Calculated properties

compound & method & shortest distance across [Å] & interface dipole [eV] \\
\hline
cubic FeRh(110)/monoclinic SrBi₂O₄(100) & r2SCAN+rVV10 & 2.07 & 1.95 \\